Simulation summary

DFT (PBEsol) gives barium hexafluorotitanate (BaTiF6) (R-3m) (uniaxial strain ε = +1.2% along [11-20]) a mean electronic relative permittivity of 2.685 and a long-wavelength refractive index (mean over directions) of 1.639.
DFT (PBEsol) predicts that CdHgMg4S6 (P3m1) (remark: doubtful) has a mean electronic relative permittivity of 5.242 and a long-wavelength refractive index (mean over directions) of 2.290.
DFT (PBEsol) gives BiSbNb2O8 (P-1) a mean electronic relative permittivity of 6.328 and a long-wavelength refractive index (mean over directions) of 2.515.
DFT (PBEsol) gives BaCa2Ta2O8 (R3m) a mean electronic relative permittivity of 3.740, a long-wavelength refractive index (mean over directions) of 1.934 and a birefringence (extraordinary less ordinary index) of 0.062.
DFT (PBEsol) gives MgAg2SiS4 (Pmn21) a mean electronic relative permittivity of 6.063 and a long-wavelength refractive index (mean over directions) of 2.462.
SG4 gives CsK2InCl6 (R3) ((0001) plane strained biaxially by +2%) a mean electronic relative permittivity of 2.481, a long-wavelength refractive index (mean over directions) of 1.575 and a birefringence (extraordinary less ordinary index) of -0.010.
DFT (LDA) predicts that CsKTeBr4I2 (I-4m2) has a mean electronic relative permittivity of 4.560 and a long-wavelength refractive index (mean over directions) of 2.135.
DFT (PBEsol) gives Ca3SeO6 (R-3) a mean electronic relative permittivity of 3.901, a long-wavelength refractive index (mean over directions) of 1.975 and a birefringence (extraordinary less ordinary index) of -0.001.